First-principles data

TaN (P-6m2), free-standing 0.72 nm thick (0001) film, 5 atomic layers, both faces Ta-terminated, with 6.7 F atoms/nm² adsorbed in an ordered layer on the top face, 300 K, current along [11-20]
functional: r2SCAN
remark: not checked against measurements; magnetic here, unlike the bulk, perhaps spuriously; functionals differ widely on its moments; not relaxed again in its lowest spin state; another spin state competes
width-normalised ballistic conductance for a chemical potential shift of -0.2 eV: 5.48 G₀/nm
width-normalised ballistic conductance for a chemical potential shift of -0.1 eV: 4.76 G₀/nm
width-normalised ballistic conductance for a chemical potential shift of +0.1 eV: 3.14 G₀/nm
width-normalised ballistic conductance for a chemical potential shift of +0.2 eV: 2.61 G₀/nm